| compound | theory | internuclear separation of the reacting Sn–C bond in the first reactant [Å] | Mayer bond order (MBO) of the reactive Sn–C bond in the first reactant | q_Hirshfeld(Sn) in the first reactant [e] | reacting B-H bond distance in reactant 2 [Å] | Mayer bond order of the reacting B-H bond in the second reactant | boron partial charge in reactant 2 (Hirshfeld scheme) [e] |
|---|---|---|---|---|---|---|---|
| the gas-phase ligand exchange SnH3(CH3) + BH3 → SnH4 + BH2CH3 | ωB97X-D3(BJ) | 2.13 | 1.04 | 0.39 | 1.20 | 0.98 | 0.18 |